Computed values

Sr2Ag2ZrS5 (C2/m), (010) surface, 5.8 Å film | r2SCAN | calculated direct band gap 0.423 eV
(100) tetragonal AgHg2AlSe4 surface (I-42m), 9.0 Å thick film | HSE06 | calculated direct band gap 2.126 eV
hexagonal MgCN2 (magnesium carbodiimide) (P63/mmc) | r2SCAN+rVV10 | calculated direct band gap 4.543 eV
(11-20) hexagonal KSrSb surface (P63/mmc), 11.5 Å thick film | r2SCAN | calculated direct band gap 0.532 eV